Calculated properties

Calculations on V_O + Cl near the interface of a-SiO2 on a-InGaZnO4 (model 2) (z = 3.2 Å into amorphous InGaZnO4, with z = 0 at interface 1) with r²SCAN (remark: one site in one model; shallow levels aren't counted) yield a stable charge q between the valence and conduction band edges of a-InGaZnO4 of 1 e.

With r²SCAN, we obtain for F-decorated O vacancy near the interface of amorphous Al2O3 on amorphous InGaZnO4 (z = 2.0 Å into amorphous Al2O3, with z = 0 at interface 2) (remark: one site in one model; shallow levels aren't counted) a stable charge q between the valence and conduction band edges of a-InGaZnO4 of 1 e.

With r²SCAN, we obtain for interstitial H near the interface of amorphous HfO2 on amorphous InGaZnO4 (3.3 Å into the amorphous HfO2 from interface 2, bonded to 1 O at charge +1, bonded to 1 Hf + 1 In at charge -1) (remark: one site in one model; shallow levels aren't counted) a stable charge q between the valence and conduction band edges of a-InGaZnO4 of 1 e.